* anatase (titanium dioxide), complex formed by Al replacing Ti and F replacing O (Al_Ti–F_O): HSE06 (remark: the host may rearrange around Al_Ti(+1)) pair binding energy (positive = bound) for Fermi level at the host's own trapped hole's level 0.03 eV
* wurtzite AlN [P63mc], Zn on Al's site next to Zr on Al's site: r²SCAN pair binding energy (positive = bound) for Zn_Al⁰ + Zr_Al⁺¹ -> (Zn_Al-Zr_Al)⁺¹ 0.19 eV, pair binding energy (positive = bound) for Zn_Al⁻¹ + Zr_Al⁺¹ -> (Zn_Al-Zr_Al)⁰ 0.66 eV, pair binding energy (positive = bound) for Zn_Al⁻¹ + Zr_Al⁰ -> (Zn_Al-Zr_Al)⁻¹ 0.22 eV
* polar orthorhombic hafnium oxide [Pca21], complex formed by Ti replacing Hf and a native O interstitial (Ti_Hf–O_i): HSE06 (remark: Ti_Hf–O_i(-6) may not be converged) pair binding energy (positive = bound) for Fermi level at the conduction band minimum 0.02 eV
* cubic zinc sulfide, complex formed by a missing S atom and a H interstitial defect (V_S–H_i): HSE06 pair binding energy (positive = bound) for Fermi level at the valence band maximum -0.69 eV, pair binding energy (positive = bound) for Fermi level in the middle of the gap 2.06 eV, pair binding energy (positive = bound) for Fermi level at the conduction band minimum 0.89 eV, pair binding energy (positive = bound) for neutral defects 1.89 eV
* HZO [Pc], complex formed by Ga replacing Hf and Sr replacing Hf (Ga_Hf–Sr_Hf), modeled as an ordered alloy: HSE06 (remark: the host may rearrange around Ga_Hf–Sr_Hf(0)) pair binding energy (positive = bound) for neutral defects 1.19 eV
* zinc blende gallium arsenide, complex formed by Te replacing As and a missing Ga atom (Te_As–V_Ga): HSE06 (remark: v_Ga can rearrange into a lower defect) pair binding energy (positive = bound) for Te_As⁺¹ + V_Ga⁻¹ -> (Te_As-V_Ga)⁰ 0.98 eV, pair binding energy (positive = bound) for Te_As⁺¹ + V_Ga⁻² -> (Te_As-V_Ga)⁻¹ 1.20 eV, pair binding energy (positive = bound) for Te_As⁺¹ + V_Ga⁻³ -> (Te_As-V_Ga)⁻² 1.43 eV
* InGaZnO4 [P2/m], N on O's site next to a vacancy of O, an ordered alloy: r²SCAN (remark: the host may rearrange around N_O–v_O(+4); N_O–v_O(+4) may not be converged; the host may rearrange around N_O(+2)) pair binding energy (positive = bound) for N_O⁺² + V_O⁺² -> (N_O-V_O)⁺⁴ -0.27 eV
* β-gallium oxide, complex formed by C replacing O and Ge replacing Ga (C_O–Ge_Ga): HSE06 (remark: C_O–Ge_Ga(+5) may not be converged; the host may rearrange around C_O–Ge_Ga(+5)) pair binding energy (positive = bound) for C_O⁺⁴ + Ge_Ga⁺¹ -> (C_O-Ge_Ga)⁺⁵ -1.62 eV
* 4H-silicon carbide [P63mc], complex formed by B replacing Si and Ge replacing Si (B_Si–Ge_Si): HSE06 pair binding energy (positive = bound) for Fermi level at the valence band maximum 0.07 eV, pair binding energy (positive = bound) for Fermi level in the middle of the gap 0.05 eV, pair binding energy (positive = bound) for Fermi level at the conduction band minimum 0.05 eV, pair binding energy (positive = bound) for neutral defects 0.07 eV
* alpha-quartz silica [P3221], complex formed by C replacing O and a F interstitial defect (C_O–F_i): HSE06 (remark: C_O–F_i can rearrange into a lower defect; F_i can rearrange into a lower defect) pair binding energy (positive = bound) for Fermi level in the middle of the gap 2.62 eV, pair binding energy (positive = bound) for neutral defects 4.46 eV
* wurtzite GaN [P63mc], Mg on Ga's site next to S on N's site: r²SCAN pair binding energy (positive = bound) for Mg_Ga⁻¹ + S_N⁺¹ -> (Mg_Ga-S_N)⁰ 0.63 eV
* monoclinic zirconia, complex formed by F replacing O and Ti replacing Zr (F_O–Ti_Zr): HSE06 pair binding energy (positive = bound) for F_O⁺¹ + Ti_Zr⁰ -> (F_O-Ti_Zr)⁺¹ 0.11 eV, pair binding energy (positive = bound) for F_O⁺¹ + Ti_Zr⁻¹ -> (F_O-Ti_Zr)⁰ 0.43 eV, pair binding energy (positive = bound) for F_O⁰ + Ti_Zr⁻¹ -> (F_O-Ti_Zr)⁻¹ 0.70 eV